We ran a learned potential, on slabs that it relaxed and DFT didn't on Li$_3$WCu$_3$P$_4$ in P-43m, No. 215 and found that its mean surface energy of the equilibrium shape, from slabs that a learned potential relaxed and DFT didn't is 0.90 J/m², its share of the equilibrium shape on its main form of face, from slabs that a learned potential relaxed and DFT didn't is 72 %, its flatness of the equilibrium shape, from slabs that a learned potential relaxed and DFT didn't is 1, its elongation of the equilibrium shape, from slabs that a learned potential relaxed and DFT didn't is 1 and its sphericity of the equilibrium shape, from slabs that a learned potential relaxed and DFT didn't is 0.90.
When La$_3$O in R-3c, No. 167 is calculated with a learned potential, on slabs that it relaxed and DFT didn't, the mean surface energy of the equilibrium shape, from slabs that a learned potential relaxed and DFT didn't is 0.90 J/m², the share of the equilibrium shape on its main form of face, from slabs that a learned potential relaxed and DFT didn't is 51 %, the flatness of the equilibrium shape, from slabs that a learned potential relaxed and DFT didn't is 1, the elongation of the equilibrium shape, from slabs that a learned potential relaxed and DFT didn't is 1.12 and the sphericity of the equilibrium shape, from slabs that a learned potential relaxed and DFT didn't is 0.96.
When Ga$_4$Si$_9$P$_{10}$Te$_3$ in Pm-3, No. 200 is calculated with a learned potential, on slabs that it relaxed and DFT didn't, the mean surface energy of the equilibrium shape, from slabs that a learned potential relaxed and DFT didn't is 0.67 J/m², the share of the equilibrium shape on its main form of face, from slabs that a learned potential relaxed and DFT didn't is 77 %, the flatness of the equilibrium shape, from slabs that a learned potential relaxed and DFT didn't is 1, the elongation of the equilibrium shape, from slabs that a learned potential relaxed and DFT didn't is 1 and the sphericity of the equilibrium shape, from slabs that a learned potential relaxed and DFT didn't is 0.96.
When Zr3Pd2InN in Fd-3m is calculated with a learned potential, on slabs that it relaxed and DFT didn't, the mean surface energy of the equilibrium shape, from slabs that a learned potential relaxed and DFT didn't is 2.16 J/m², the share of the equilibrium shape on its main form of face, from slabs that a learned potential relaxed and DFT didn't is 32 %, the flatness of the equilibrium shape, from slabs that a learned potential relaxed and DFT didn't is 1, the elongation of the equilibrium shape, from slabs that a learned potential relaxed and DFT didn't is 1 and the sphericity of the equilibrium shape, from slabs that a learned potential relaxed and DFT didn't is 0.98.
We ran a learned potential, on slabs that it relaxed and DFT didn't on HfZrCo$_2$Al$_8$Sb$_4$ in I4/mmm, No. 139 (face: (0 0 1)) and found that its mean surface energy of the equilibrium shape, from slabs that a learned potential relaxed and DFT didn't is 0.84 J/m², its share of the equilibrium shape on its main form of face, from slabs that a learned potential relaxed and DFT didn't is 58 %, its flatness of the equilibrium shape, from slabs that a learned potential relaxed and DFT didn't is 1.44, its elongation of the equilibrium shape, from slabs that a learned potential relaxed and DFT didn't is 1, its sphericity of the equilibrium shape, from slabs that a learned potential relaxed and DFT didn't is 0.91 and its share of the equilibrium shape on {001}, from slabs that a learned potential relaxed and DFT didn't is 20 %.
We ran a learned potential, on slabs that it relaxed and DFT didn't on Fe3InTe3 in P21/m and found that its mean surface energy of the equilibrium shape, from slabs that a learned potential relaxed and DFT didn't is 0.41 J/m², its share of the equilibrium shape on its main form of face, from slabs that a learned potential relaxed and DFT didn't is 23 %, its flatness of the equilibrium shape, from slabs that a learned potential relaxed and DFT didn't is 1.01, its elongation of the equilibrium shape, from slabs that a learned potential relaxed and DFT didn't is 2.03 and its sphericity of the equilibrium shape, from slabs that a learned potential relaxed and DFT didn't is 0.87.
When K$_2$O$_2$ in P-62m, No. 189 is calculated with a learned potential, on slabs that it relaxed and DFT didn't, the mean surface energy of the equilibrium shape, from slabs that a learned potential relaxed and DFT didn't is 0.47 J/m², the share of the equilibrium shape on its main form of face, from slabs that a learned potential relaxed and DFT didn't is 51 %, the flatness of the equilibrium shape, from slabs that a learned potential relaxed and DFT didn't is 1, the elongation of the equilibrium shape, from slabs that a learned potential relaxed and DFT didn't is 1.05 and the sphericity of the equilibrium shape, from slabs that a learned potential relaxed and DFT didn't is 0.94.
When SrSF in Cmce, No. 64 is calculated with a learned potential, on slabs that it relaxed and DFT didn't, the mean surface energy of the equilibrium shape, from slabs that a learned potential relaxed and DFT didn't is 0.65 J/m², the share of the equilibrium shape on its main form of face, from slabs that a learned potential relaxed and DFT didn't is 56 %, the flatness of the equilibrium shape, from slabs that a learned potential relaxed and DFT didn't is 1.06, the elongation of the equilibrium shape, from slabs that a learned potential relaxed and DFT didn't is 1 and the sphericity of the equilibrium shape, from slabs that a learned potential relaxed and DFT didn't is 0.94.
When NaInSiO$_3$ in Cc, No. 9 is calculated with a learned potential, on slabs that it relaxed and DFT didn't, the mean surface energy of the equilibrium shape, from slabs that a learned potential relaxed and DFT didn't is 0.60 J/m², the share of the equilibrium shape on its main form of face, from slabs that a learned potential relaxed and DFT didn't is 33 %, the flatness of the equilibrium shape, from slabs that a learned potential relaxed and DFT didn't is 1.31, the elongation of the equilibrium shape, from slabs that a learned potential relaxed and DFT didn't is 1.45 and the sphericity of the equilibrium shape, from slabs that a learned potential relaxed and DFT didn't is 0.88.
We ran a learned potential, on slabs that it relaxed and DFT didn't on DyGaO$_3$ in Fddd, No. 70 and found that its mean surface energy of the equilibrium shape, from slabs that a learned potential relaxed and DFT didn't is 1.58 J/m², its share of the equilibrium shape on its main form of face, from slabs that a learned potential relaxed and DFT didn't is 16 %, its flatness of the equilibrium shape, from slabs that a learned potential relaxed and DFT didn't is 1.09, its elongation of the equilibrium shape, from slabs that a learned potential relaxed and DFT didn't is 1.01 and its sphericity of the equilibrium shape, from slabs that a learned potential relaxed and DFT didn't is 0.97.
We ran a learned potential, on slabs that it relaxed and DFT didn't on CaFe4Si2 in P42/mnm and found that its mean surface energy of the equilibrium shape, from slabs that a learned potential relaxed and DFT didn't is 1.80 J/m², its share of the equilibrium shape on its main form of face, from slabs that a learned potential relaxed and DFT didn't is 54 %, its flatness of the equilibrium shape, from slabs that a learned potential relaxed and DFT didn't is 1, its elongation of the equilibrium shape, from slabs that a learned potential relaxed and DFT didn't is 1.04 and its sphericity of the equilibrium shape, from slabs that a learned potential relaxed and DFT didn't is 0.96.
We ran a learned potential, on slabs that it relaxed and DFT didn't on CsZr$_9$Bi$_6$N$_6$ in P31m, No. 157 and found that its mean surface energy of the equilibrium shape, from slabs that a learned potential relaxed and DFT didn't is 0.52 J/m², its share of the equilibrium shape on its main form of face, from slabs that a learned potential relaxed and DFT didn't is 57 %, its flatness of the equilibrium shape, from slabs that a learned potential relaxed and DFT didn't is 3.08, its elongation of the equilibrium shape, from slabs that a learned potential relaxed and DFT didn't is 1 and its sphericity of the equilibrium shape, from slabs that a learned potential relaxed and DFT didn't is 0.74.
When Ba$_3$Tb$_2$O$_6$ in P4$_2$/mnm, No. 136 is calculated with a learned potential, on slabs that it relaxed and DFT didn't, the mean surface energy of the equilibrium shape, from slabs that a learned potential relaxed and DFT didn't is 0.86 J/m², the share of the equilibrium shape on its main form of face, from slabs that a learned potential relaxed and DFT didn't is 35 %, the flatness of the equilibrium shape, from slabs that a learned potential relaxed and DFT didn't is 1, the elongation of the equilibrium shape, from slabs that a learned potential relaxed and DFT didn't is 1.04 and the sphericity of the equilibrium shape, from slabs that a learned potential relaxed and DFT didn't is 0.93.
When Na2Ni2N in P4/mmm (face: (0 0 1)) is calculated with a learned potential, on slabs that it relaxed and DFT didn't, the mean surface energy of the equilibrium shape, from slabs that a learned potential relaxed and DFT didn't is 0.12 J/m², the share of the equilibrium shape on its main form of face, from slabs that a learned potential relaxed and DFT didn't is 97 %, the flatness of the equilibrium shape, from slabs that a learned potential relaxed and DFT didn't is 1.12, the elongation of the equilibrium shape, from slabs that a learned potential relaxed and DFT didn't is 1, the sphericity of the equilibrium shape, from slabs that a learned potential relaxed and DFT didn't is 0.86 and the share of the equilibrium shape on {001}, from slabs that a learned potential relaxed and DFT didn't is 0.00 %.
We ran a learned potential, on slabs that it relaxed and DFT didn't on Ga$_7$As$_5$Se$_3$ in P2$_1$3, No. 198 and found that its mean surface energy of the equilibrium shape, from slabs that a learned potential relaxed and DFT didn't is 0.74 J/m², its share of the equilibrium shape on its main form of face, from slabs that a learned potential relaxed and DFT didn't is 100 %, its flatness of the equilibrium shape, from slabs that a learned potential relaxed and DFT didn't is 1, its elongation of the equilibrium shape, from slabs that a learned potential relaxed and DFT didn't is 1 and its sphericity of the equilibrium shape, from slabs that a learned potential relaxed and DFT didn't is 0.90.
When CuIn5S8 in R-3m is calculated with a learned potential, on slabs that it relaxed and DFT didn't, the mean surface energy of the equilibrium shape, from slabs that a learned potential relaxed and DFT didn't is 0.56 J/m², the share of the equilibrium shape on its main form of face, from slabs that a learned potential relaxed and DFT didn't is 39 %, the flatness of the equilibrium shape, from slabs that a learned potential relaxed and DFT didn't is 1.12, the elongation of the equilibrium shape, from slabs that a learned potential relaxed and DFT didn't is 1 and the sphericity of the equilibrium shape, from slabs that a learned potential relaxed and DFT didn't is 0.93.
We ran a learned potential, on slabs that it relaxed and DFT didn't on Hg17Te2 in Pm (face: (0 0 1)) and found that its mean surface energy of the equilibrium shape, from slabs that a learned potential relaxed and DFT didn't is 0.41 J/m², its share of the equilibrium shape on its main form of face, from slabs that a learned potential relaxed and DFT didn't is 28 %, its flatness of the equilibrium shape, from slabs that a learned potential relaxed and DFT didn't is 1.23, its elongation of the equilibrium shape, from slabs that a learned potential relaxed and DFT didn't is 1, its sphericity of the equilibrium shape, from slabs that a learned potential relaxed and DFT didn't is 0.92 and its share of the equilibrium shape on {001}, from slabs that a learned potential relaxed and DFT didn't is 28 %.
We ran a learned potential, on slabs that it relaxed and DFT didn't on YSF in P6$_3$/mmc, No. 194 and found that its mean surface energy of the equilibrium shape, from slabs that a learned potential relaxed and DFT didn't is 0.91 J/m², its share of the equilibrium shape on its main form of face, from slabs that a learned potential relaxed and DFT didn't is 56 %, its flatness of the equilibrium shape, from slabs that a learned potential relaxed and DFT didn't is 1, its elongation of the equilibrium shape, from slabs that a learned potential relaxed and DFT didn't is 1.29 and its sphericity of the equilibrium shape, from slabs that a learned potential relaxed and DFT didn't is 0.93.
When BaNbF₇ in Pa-3 is calculated with a learned potential, on slabs that it relaxed and DFT didn't, the mean surface energy of the equilibrium shape, from slabs that a learned potential relaxed and DFT didn't is 0.46 J/m², the share of the equilibrium shape on its main form of face, from slabs that a learned potential relaxed and DFT didn't is 89 %, the flatness of the equilibrium shape, from slabs that a learned potential relaxed and DFT didn't is 1, the elongation of the equilibrium shape, from slabs that a learned potential relaxed and DFT didn't is 1 and the sphericity of the equilibrium shape, from slabs that a learned potential relaxed and DFT didn't is 0.93.
When C15b MgCu$_4$Sn (face: (1 0 0)) is calculated with a learned potential, on slabs that it relaxed and DFT didn't, the mean surface energy of the equilibrium shape, from slabs that a learned potential relaxed and DFT didn't is 1.49 J/m², the share of the equilibrium shape on its main form of face, from slabs that a learned potential relaxed and DFT didn't is 30 %, the flatness of the equilibrium shape, from slabs that a learned potential relaxed and DFT didn't is 1, the elongation of the equilibrium shape, from slabs that a learned potential relaxed and DFT didn't is 1, the sphericity of the equilibrium shape, from slabs that a learned potential relaxed and DFT didn't is 0.98 and the share of the equilibrium shape on {100}, from slabs that a learned potential relaxed and DFT didn't is 14 %.
We ran a learned potential, on slabs that it relaxed and DFT didn't on KBC$_7$ in Pmmm, No. 47 and found that its mean surface energy of the equilibrium shape, from slabs that a learned potential relaxed and DFT didn't is 0.99 J/m², its share of the equilibrium shape on its main form of face, from slabs that a learned potential relaxed and DFT didn't is 67 %, its flatness of the equilibrium shape, from slabs that a learned potential relaxed and DFT didn't is 5.88, its elongation of the equilibrium shape, from slabs that a learned potential relaxed and DFT didn't is 1.03 and its sphericity of the equilibrium shape, from slabs that a learned potential relaxed and DFT didn't is 0.59.
When Ba$_4$Al$_9$ in I4/mmm, No. 139 (face: (0 0 1)) is calculated with a learned potential, on slabs that it relaxed and DFT didn't, the mean surface energy of the equilibrium shape, from slabs that a learned potential relaxed and DFT didn't is 0.48 J/m², the share of the equilibrium shape on its main form of face, from slabs that a learned potential relaxed and DFT didn't is 30 %, the flatness of the equilibrium shape, from slabs that a learned potential relaxed and DFT didn't is 1, the elongation of the equilibrium shape, from slabs that a learned potential relaxed and DFT didn't is 1.53, the sphericity of the equilibrium shape, from slabs that a learned potential relaxed and DFT didn't is 0.95 and the share of the equilibrium shape on {001}, from slabs that a learned potential relaxed and DFT didn't is 0.00 %.
When LiCuMgSiSe$_4$ in I-4, No. 82 is calculated with a learned potential, on slabs that it relaxed and DFT didn't, the mean surface energy of the equilibrium shape, from slabs that a learned potential relaxed and DFT didn't is 0.61 J/m², the share of the equilibrium shape on its main form of face, from slabs that a learned potential relaxed and DFT didn't is 37 %, the flatness of the equilibrium shape, from slabs that a learned potential relaxed and DFT didn't is 1.15, the elongation of the equilibrium shape, from slabs that a learned potential relaxed and DFT didn't is 1 and the sphericity of the equilibrium shape, from slabs that a learned potential relaxed and DFT didn't is 0.96.
We ran a learned potential, on slabs that it relaxed and DFT didn't on RbLaGeSeS$_3$ in P2$_1$, No. 4 and found that its mean surface energy of the equilibrium shape, from slabs that a learned potential relaxed and DFT didn't is 0.36 J/m², its share of the equilibrium shape on its main form of face, from slabs that a learned potential relaxed and DFT didn't is 42 %, its flatness of the equilibrium shape, from slabs that a learned potential relaxed and DFT didn't is 2.23, its elongation of the equilibrium shape, from slabs that a learned potential relaxed and DFT didn't is 1.08 and its sphericity of the equilibrium shape, from slabs that a learned potential relaxed and DFT didn't is 0.82.